Pd solute atom at the [001] symmetric tilt Σ5 (310) grain boundary in face-centred cubic Cu, Cu-site substitution, d = 3.3 Å from the GB plane, GB area per solute 0.81 nm²; r2SCAN meta-GGA (remark: this method missed its lab check); segregation energy from a substitutional site in bulk Cu (negative if bound) 0.00 eV